First-principles data

Formula	Case	Theory	Remark	Change in the same atom's Ru 3d binding energy on introducing the defect [eV]
amorphous SiO2 layer between (0001)-oriented ruthenium electrodes with an additional 1.1 oxygen atoms per square nanometre	Ru atom (bonded to 1 O at 1.93 Å and 9 Ru at 2.55 to 2.75 Å; bonded to the added O; 4.1 Å into the electrode from the electrode's other outer plane) at interstitial O (3.5 Å into the electrode from the electrode's outer plane) in a stack	r2SCAN ΔSCF	atoms' shifts narrowly missed their lab check; one small model of the interface	0.21